First-principles data

Ag2AuSn in P-6m2, hexagonal | DFT-PBEsol | density of states N(E) averaged over approximately EF ± 0.2 eV: 0.428 states/eV per atom | Fermi-surface average of vF: 9.589 10⁵ m/s